Simulation summary

Compound & Method & Remark & Result \\
\hline
monoclinic Lu$_{2}$SiO$_{5}$(10-1) covered by cubic CsF(100) & r2SCAN+rVV10 & - & work of separation (WoS) 0.56 J/m2; shortest distance across the interface 2.07 Å; interface dipole -2.01 eV \\
cubic CeO$_{2}$(111) covered by hexagonal GaN(0001)A & r2SCAN+rVV10 & - & work of separation (WoS) 1.86 J/m2; shortest distance across the interface 1.88 Å; interface dipole 0.82 eV \\
CaFe2O4-type SrIn$_{2}$O$_{4}$(001) covered by tetragonal ZnF$_{2}$(100) & r2SCAN+rVV10 & - & work of separation (WoS) 1.86 J/m2; shortest distance across the interface 1.86 Å; interface dipole 0.96 eV \\
tetragonal Ba$_{3}$In$_{2}$O$_{6}$(001) covered by orthorhombic KAs(001) & r2SCAN+rVV10 & - & work of separation (WoS) 0.42 J/m2; shortest distance across the interface 2.47 Å; interface dipole -0.66 eV \\
rhombohedral MnTiO$_{3}$(10-14) covered by orthorhombic Cu$_{2}$GeTe$_{3}$(010) & r2SCAN+rVV10 & this method failed a lab check: work of separation & work of separation (WoS) 0.45 J/m2 \\
P63/mmc Mg(10-10) on Pnna GeAsSe(001) & r2SCAN+rVV10 & this method failed a lab check: work of separation & work of separation (WoS) 0.79 J/m2 \\
tetragonal BaTiO$_{3}$(100) covered by orthorhombic FeP$_{2}$(101) & r2SCAN+rVV10 & - & work of separation (WoS) 1.87 J/m2; shortest distance across the interface 1.68 Å; interface dipole 0.31 eV \\
Hf(0001)/rock salt-type NaF(110) stack & r2SCAN+rVV10 & this method failed a lab check: a work of adhesion's change between two substrates & interfacial cleavage energy 0.92 J/m2; interfacial work of adhesion (bounded above by 2γ of the metal) 0.92 J/m2; angle of contact 125 ° \\
P4/nmm LaSF(001) on F-43m GaSb(100) & r2SCAN+rVV10 & - & work of separation (WoS) 0.34 J/m2; shortest distance across the interface 2.58 Å; interface dipole 0.39 eV \\
rhombohedral KNdTe$_{2}$(0001) covered by cubic TiW(111) [bcc (111)] & r2SCAN+rVV10 & this method failed a lab check: work of separation & work of separation (WoS) 1.03 J/m2 \\
SnSe(010) (Cmcm) covered by tetragonal CdZnTe$_{2}$(100) [zincblende (110)] & r2SCAN+rVV10 & - & work of separation (WoS) 0.32 J/m2; shortest distance across the interface 3.12 Å; interface dipole 0.40 eV \\
perovskite YCrO$_{3}$(001) covered by rhombohedral SrCN$_{2}$(01-12) & r2SCAN+rVV10 & - & work of separation (WoS) 1.45 J/m2; shortest distance across the interface 2.39 Å; interface dipole -1.13 eV \\